Calculated properties

At the scalar-relativistic MP2 level, an isolated system of one neutral yttrium atom and one neutral tellurium atom (most stable electronic state found, E = 0 for the dissociated atoms) (remark: not checked against measurements) shows an interaction energy at a separation of 0.9 Å of 383.2 eV, an interaction energy at a separation of 1 Å of 252.1 eV, an interaction energy at a separation of 1.1 Å of 170.9 eV, an interaction energy at a separation of 1.2 Å of 117.1 eV, an interaction energy at a separation of 1.3 Å of 80.30 eV and an interaction energy at a separation of 1.4 Å of 55.25 eV.

At the r2SCAN ΔSCF level, Y on Si's site in diamond cubic Si (space group Fd-3m) (charge +1, atom: Si with 3 Si at 2.35 to 2.36 Å and 1 Y at 2.86 Å, 2.9 Å from the defect) (remark: such values missed their lab check; one k-point can split like atoms by about 0.3 eV; the frozen core may make Si's shifts 10 to 20% too large) shows a Si 2p core-level binding energy shift from the defect-free crystal of -0.53 eV, an initial-state component of the silicon 2p XPS chemical shift, referenced to the defect-free host of -0.50 eV and a ΔEB(Si 2p) due to final-state effects (vs. the pristine host) of -0.03 eV.

At the r²SCAN level, an extra K atom in OSG (SiCOH) in which one quarter of the bridges are CH₂ (q = +1, average of the lowest-energy sites of the cells) (remark: the glass is a bond-switching model) shows an electrons lost by K according to Bader charge analysis of 0.90 e and a total spin moment of the cell of 0 Bohr magnetons.

According to r2SCAN molecular dynamics, the recoil ejection of CuCl from the surface of Cl/Cu(110) at a coverage of 1.4 atoms/nm² (kick along the outward normal to the group CuCl as a whole with ligands that it shared with its neighbours, which has 7 Cu-Cu and 1 Cl-Cu bonds to the surface and whose Cu lies 1.83 Å below the highest atom, 0.72 nm² cell at 0 K, one trajectory after a recoil of 4.452 eV) has a mag. moment on the CuCl (atomic spheres, 273.79 fs) of 0.00 Bohr magnetons.